Task: estimate the PBEsol ΔSCF on r2SCAN+rVV10 geometries result for a surface O atom (bonded to H and Ta, and to Ti of the adsorbate; 2.1 Å below the adsorbate-free surface's top heavy atom) beside the adsorbed product of the step O-H* + O-Ti(NMe2)3* → (O)2Ti(NMe2)2* + HNMe2 (earlier: Ti(NMe2)4 binds at O-H and loses NMe2 as HNMe2) on amorphous Ta2O5 with 4.7 OH per nm² (coverage 0.79 per nm²) (remark: its lab check passed, but had no case like this; one small patch, and a learned potential made the glass; the surface is metastable, as it has a lower form; the product may have lower forms).
Answer: O 1s binding energy (referenced to the vacuum level of the adsorbate-free surface, calibrated to one measured line) 536.33 eV and ΔE$_B$(O 1s) relative to the substrate line 0.99 eV

Task: estimate the DD-PBE0 on HSE06 geometries result for a pair made of a substitutional vanadium impurity at the Si site and a substitutional P impurity at the C site in 4H-silicon carbide (4H polytype, charge +1, spin 1/2, on the quasi-cubic site of C and the quasi-cubic site of Si, about Cs symmetry, nucleus: C with 3 Si at 1.86 Å and 1 V at 1.96 Å, 1.96 Å from the atom with the most spin, mean of 2 alike).
Answer: ¹³C isotropic hyperfine parameter a$_{iso}$ -12.5 MHz, dipolar ¹³C hyperfine coupling constant T (A∥ = a$_{iso}$ + 2T) 2.86 MHz and spin density integrated over the atom's Voronoi cell 0.011 electrons